| formula | case | functional | remark | absolute value of the vacuum-level discontinuity across the film [eV] |
|---|---|---|---|---|
| a free-standing (001) film of 10 cation layers cut from rutile (P42/mnm) TiO2 | 2×2 cell, with 8 HF taken up on each face per 84 Å² cell | PBEsol on r²SCAN+rVV10 geometries | not checked against measurements; sensitive to the arrangement of H | 0.03 |
| a free-standing (110) film of 6 cation layers cut from tetragonal (P42/nmc) ZrO2 | indexed on a 3.6 × 3.6 × 5.2 Å cell, with 1 × (3 O replaced by 2 N) on each face per 26 Å² cell | HSE06 on r²SCAN+rVV10 geometries | not checked against measurements; it may have no barrier to the lower form; only metastable | 0.01 |
| freestanding Hf₀.₅Zr₀.₅O₂ membrane with (112) faces and 8 cation layers, derived from the tetragonal P42/nmc polymorph | indices for lattice parameters 3.6, 3.6 and 5.2 Å, cation planes alternately Hf and Zr, ε_biaxial = -1.5%, pristine surfaces | PBEsol on r²SCAN+rVV10 geometries | not checked against measurements | 0.00 |
| free-standing 4-cation-layer (0001) slab of hexagonal P-3m1 La₂O₃ | 3 NH₃ adsorbed per side per 53 Å², (2×2) surface unit cell, indices of the 3.9 × 3.9 × 6.1 Å bulk cell | PBEsol on r²SCAN+rVV10 geometries | not checked against measurements; sensitive to the arrangement of H | 0.01 |